Computed values

r2SCAN+rVV10 with HSE06 band edges run on orthorhombic Ag2GeO3 (001)/cubic AlP (110) finished: band offset VBM(Ag2GeO3) − VBM(AlP) = 0.00 eV, band offset CBM(Ag2GeO3) − CBM(AlP) = -1.03 eV
r2SCAN+rVV10 with HSE06 band edges run on monolayer MoTe2 on Ta(100) (remark: the sheet didn't stay whole; this method failed a lab check: a barrier's change between two contacts, against spectra) finished: n-SBH = 0.617 eV, p-SBH = 0.759 eV
a dielectric-dependent hybrid + SOC run on BiSc0.75Lu0.25O3/PbSnO3 heterojunction, pseudomorphic on BiSc0.75Lu0.25O3(001) finished: band offset VBM(BiSc0.75Lu0.25O3) − VBM(PbSnO3) = 0.066 eV, calculated energy gap of BiSc0.75Lu0.25O3 = 3.523 eV, calculated energy gap of PbSnO3 = 2.999 eV
r2SCAN+rVV10 with HSE06 band edges run on TaSe2/single-layer ZrSe3 (remark: this method failed a lab check: a barrier's change between two contacts, against spectra) finished: n-SBH = 0.905 eV, p-SBH = 0.319 eV
r2SCAN+rVV10 run on hexagonal BeO (11-20)/trigonal SrMg2Bi2 (10-11) interface finished: interfacial work of separation = 0.34 J m⁻², shortest film–substrate distance = 2.25 Å, interfacial dipole energy = -0.61 eV
r2SCAN+rVV10 run on cubic PrHg (111)/monoclinic MoO2 (010) interface finished: interfacial work of separation = 2.97 J m⁻², shortest film–substrate distance = 2.31 Å, Φ(PrHg) − Φ(MoO2) = -3.44 eV
r2SCAN+rVV10 run on orthorhombic CaSnO3 (001)/orthorhombic Sb2Se3 (100) interface finished: interfacial work of separation = 0.67 J m⁻², shortest film–substrate distance = 2.10 Å, interfacial dipole energy = -0.70 eV
r2SCAN+rVV10 run on tetragonal HfO2 (101)/rhombohedral RbHoO2 (0001) interface finished: interfacial work of separation = 0.34 J m⁻², shortest film–substrate distance = 3.24 Å, interfacial dipole energy = 1.09 eV